DFT results

r²SCAN gives TiSi2 (Strukturbericht C54), (011) twin boundary, P on Si site (1 solute atom per 1.13 nm², axes chosen with a < b < c) (remark: not checked against measurements) an impurity segregation energy at the most favourable site with respect to a substitutional lattice site in bulk TiSi2 (negative = exothermic) of 0.03 eV.